Calculations on AgCoGa2Ni4 (No. 139) with DFT-PBEsol yield an E_mix (ref. CoNi2Ga and AgNi2Ga, both P4/mmm) of 43.46 meV atom⁻¹, a ν_VRH of 0.329, a speed of sound (longitudinal, polycrystalline) of 5.471 km s⁻¹, a transverse acoustic velocity vT in polycrystalline form of 2.765 km s⁻¹ and an elastic Debye temperature θD of 404.5 K.